Computed values

## fcc Cu Σ9 (221)[1-10] symmetrical tilt grain boundary with Ag impurity, optimal segregation site, A = 0.77 nm² per solute atom
r2SCAN results
shortest Ag-Cu distance from the solute: 2.44 Å
Bader charge of the Ag solute: -0.09 e
Voronoi volume of the Ag solute: 13.7 Å³